At the r2SCAN+rVV10 level, the band of the Si-O stretch of O bonded to Mo and Si (mixed with the Si-O stretch of OH bonded to Si; 2 modes per cell) at the reacting site after the step O-H* + (O)2MoCl3* → (O)3MoCl2* + HCl (earlier: MoCl5 binds at O-H and loses Cl as HCl, then the grafted group loses Cl as HCl to another O-H) on a-SiO$_2$ terminated by OH at an areal density of 4.1 nm⁻² (1.5 nm² cell) (remark: such values missed their lab check in r2SCAN+rVV10; one small patch, and a learned potential made the glass; the product may have lower forms) shows a lowest harmonic normal-mode frequency within the band of 941 1/cm and a max. harmonic freq. in the band of 950 1/cm.